First-principles data

Task: estimate the DFT-PBEsol result for monoclinic AgNaO₂ in C2/m (shear strain of +4.5% between the [010] and [100] directions).
Answer: wavenumber of the lowest-lying optical phonon at the Brillouin zone centre (negative if imaginary) 127.9 1/cm

Q: What does Stillinger-Weber (force field) give for Cd5S3SeTe in Imm2?
A: The wavenumber of the lowest-lying optical phonon at the Brillouin zone centre (negative if imaginary) is 54.11 1/cm.

Task: estimate the BLYP result for tetragonal Ge₂SiSn in I-42d ((001)-plane biaxial strain: -3%).
Answer: wavenumber of the lowest-lying optical phonon at the Brillouin zone centre (negative if imaginary) 67.19 1/cm

Q: What does PET-OMat-S (machine-learned potential) give for tetragonal FeMn₃Pt₁₂ in P4/mmm?
A: The wavenumber of the lowest-lying optical phonon at the Brillouin zone centre (negative if imaginary) is 45.26 1/cm.